{"compound": "Mg2Zn3O5", "space_group": "R3m, No. 160", "system": "Ga_Zn center (site 2 of 3), sublattice concentration 1/9", "method": "PBE", "length of lattice vector a [Å]": 3.279, "unit cell dimension c [Å]": 39.99, "mean distance between the dopant and its 4 nearest neighbours [Å]": 1.920, "lattice volume change on a per-atom basis [%]": 0.767}
{"compound": "Mg4ZrSnSi2N8", "space_group": "P1, No. 1", "system": "V_N× center (site 8 of 8), 32-atom supercell", "method": "WC", "remark": "doubtful: the moment doesn't fit the electron count, so bands are partly filled on this k-mesh", "net spin magnetisation per cell [Bohr magnetons]": 0.525, "highest spin magnetic moment among all atomic sites [Bohr magnetons]": 0.070}
{"compound": "MnVC2", "space_group": "P-6m2", "method": "LDA", "remark": "doubtful", "average Fermi velocity [10⁵ m/s]": 2.390}
{"compound": "PtCrSb2", "system": "(10-10) film, about 7 Å thick, with Bi for the outermost Sb", "method": "AM05", "net spin moment [Bohr magnetons per atom]": 0.81}
{"compound": "SbBr3", "space_group": "C2/m", "method": "PBE+D3(BJ)", "average interlayer spacing [Å]": 6.414}
{"compound": "(001) HfGeO4 surface", "space_group": "I41/a, No. 88", "system": "t_film = 8.0 Å", "method": "PBE", "E_vac − E_VBM [eV]": 7.48}
{"compound": "(10-10) Sn2PbS3 surface", "space_group": "P-3m1, No. 164", "system": "t_film = 3.6 Å", "method": "PBE", "E_vac − E_VBM [eV]": 4.60}
{"compound": "PtSTe", "space_group": "Cm, No. 8", "system": "P_Te center (site 2 of 3), sublattice concentration 1/12", "method": "PBEsol", "density of electronic states g(E) within roughly 0.4 eV on either side of the Fermi level [states/eV per atom]": 0.275}
{"compound": "(110) γ-CuBr surface", "space_group": "F-43m, No. 216", "system": "t_film = 6.1 Å", "method": "PBE", "theoretical lowest direct bandgap [eV]": 1.437, "experimental value": "bulk CuBr (cubic, F-43m): band gap 2.94 eV (293 K)"}
{"compound": "TiSiC2", "space_group": "P3m1, No. 156", "system": "vanadium at the Si position (site 2 of 2), with 25% vanadium and +2% equibiaxial strain parallel to (0001) in the ordered crystal's frame", "method": "HSE06", "theoretical largest Eg near the Fermi energy [eV]": 0.539, "theoretical HOMO-LUMO gap [eV]": 0.000}
{"compound": "Ba2SrTi3O9", "space_group": "P-3m1, No. 164", "method": "LAK", "remark": "doubtful: it includes the strain energy of another functional's geometry", "formation energy per atom [eV atom⁻¹]": -3.46}
{"compound": "HfSnO4", "space_group": "Pmma, No. 51", "method": "r²SCAN", "mean electronic dielectric constant ε∞": 2.830, "n_avg (long-wavelength limit, mean over directions)": 1.682}
{"compound": "(11-20) CdSnSb2 surface", "space_group": "P3m1, No. 156", "system": "t_film = 6.9 Å", "method": "PBEsol", "mean distance to the closest neighbouring atom [Å]": 2.788, "distance between the top and bottom atomic planes of the slab [Å]": 5.236, "shortest interatomic distance [Å]": 2.745}
{"compound": "(0001) hcp Sc surface", "system": "t_film = 5.1 Å", "method": "PBE", "E_vac − EF [eV]": 3.48, "experimental value": "Sc (hcp, P63/mmc): work function 3.5 eV"}
{"compound": "ZnAl2P2I2", "space_group": "Fmm2, No. 42", "system": "2D sheet, number of layers: 2", "method": "HSE06", "remark": "doubtful: the k-points may have missed a band edge, or a crossing of bands", "theoretical Eg [eV]": 1.81}
{"compound": "(10-10) Rb2SnF6 surface", "space_group": "P-3m1, No. 164", "system": "t_film = 10.7 Å", "method": "PBE", "mean distance to the closest neighbouring atom [Å]": 2.199, "distance between the top and bottom atomic planes of the slab [Å]": 8.687, "shortest interatomic distance [Å]": 1.981}
{"compound": "TaMoS2Se2", "space_group": "P-6m2, No. 187", "system": "Te_Se center, sublattice concentration 1/8", "method": "r²SCAN", "remark": "doubtful: it includes the strain energy of another functional's geometry", "substitution energy [eV]": 0.75}
{"compound": "(110) zinc-blende MgO surface", "system": "t_film = 21.2 Å", "method": "HSE06+D3(BJ)", "E_vac − E_VBM [eV]": 6.66, "experimental value": "MgO (Fm-3m): ionisation energy 9.1 eV (UPS)"}
{"compound": "GeBiSbTe4", "system": "Au_Ge center in a sheet, sublattice concentration 1/4", "method": "LAK", "theoretical largest Eg near the Fermi energy [eV]": 0.696, "theoretical HOMO-LUMO gap [eV]": 0.000}
{"compound": "TiRuO4", "space_group": "Cmmm", "system": "(010) surface, 13.3 Å film", "method": "revPBE", "theoretical Eg [eV]": 0.00}
{"compound": "MnZrO3", "space_group": "R-3, No. 148", "system": "H_i× center, 40-atom cell, μi = μi(pure element)", "method": "LDA", "remark": "doubtful: it includes the strain energy of another functional's geometry", "formation energy [eV]": 1.68}
{"compound": "(010) BeVMn surface", "space_group": "Ama2, No. 40", "system": "t_film = 3.9 Å", "method": "PBEsol", "remark": "doubtful", "density of electronic states g(E) within roughly 0.2 eV on either side of the Fermi level [states/eV per atom]": 0.912}
{"compound": "LaIrSi3", "space_group": "I4mm, No. 107", "system": "As_Si center (5-fold site), sublattice concentration 1/15", "method": "r²SCAN", "length of lattice vector a [Å]": 4.301, "unit cell dimension c [Å]": 9.902, "mean distance between the dopant and its 5 nearest neighbours [Å]": 2.704, "lattice volume change on a per-atom basis [%]": 0.935}
{"compound": "(11-20) NiAgAl2 surface", "space_group": "R-3m, No. 166", "system": "t_film = 5.6 Å", "method": "PBE", "theoretical Eg [eV]": 0.00}